| crystal | symmetry | functional | result | measured |
|---|---|---|---|---|
| Sr-doped GaN | - | VASP (PBE) | defect level above the VBM 0.6567 eV; Eb (hole capture) 0.122 eV; DLTS signal peak temperature Tp 305 K; coefficient of radiative electron capture 0.532 10⁻¹³ cm³/s | - |
| tetragonal Nb4TiSb4 | I4/m | DFT-LDA | volume 20 A^3/atom | - |
| rhombohedral Pd3CsTe2(01-12) surface | R-3m | r²SCAN+rVV10 | γ_surf 0.3 J m-2 | - |
| TiC electrode on the HfO2/SiO2 bilayer (1.8 nm/0.74 nm) with 3 N at the O plane and 1 Sc at the cap plane | - | Our DFT code (LDA) | threshold voltage Vth 0.330 V; channel sheet carrier density 5.32 10¹²/cm²; effective work function 4.54 eV; work of separation (WoS) 9.06 J m-2 | - |
| BN: monolayer hexagonal BN with 1 O added, and 2 B and 1 N removed, structure 9f911c | - | Our DFT code (PBEsol) | E − E_start -1.41 eV | - |
| orthorhombic ThCaGe3 | Immm | r2SCAN meta-GGA | formation energy per atom -0.7 eV per atom | - |
| Pd3Sn/Rh(111) (ε = +1.5%, T = 170 °C) | - | Our DFT code (PBE) | lowest exchange energy Eex with the second layer 0.53 eV; metal–adsorbate stretching frequency of CO adsorbed atop 418 cm-1; desorption T 381 K; θ_CO 0.47 ML | - |
| tetragonal PtCs2H4 | P4_2/mnm | r²SCAN+rVV10 | crystallographic density Dx 4.77 g/cm³; energy relative to the most stable decomposition products -36 meV/atom; E_coh per atom 2.91 eV per atom | - |
| Al-doped 4H-SiC (N_Al = 10^20.35 cm⁻³, T_growth = 2000 °C, anion share = 1) | - | HSE06 defect energies in mass action | log₁₀(p/cm⁻³) 19.46; chemical potential excess over saturation 0.236 eV | - |
| hexagonal PtB (platinum monoboride) | P6_3/mmc | r²SCAN+rVV10 | crystallographic density Dx 15.66 g/cm³; energy relative to the most stable decomposition products 268 meV/atom; E_coh per atom 6.15 eV per atom; DOS at EF 0.43 per eV per atom | density 17.25 g/cm³ (hexagonal, theoretical density) |
| trigonal Ca3O2CN2 | P-3m1 | r2SCAN meta-GGA | volume 14 A^3/atom | - |
| tetragonal PdSrF4 | I4/mcm | r2SCAN meta-GGA | formation energy per atom -2.8 eV per atom | - |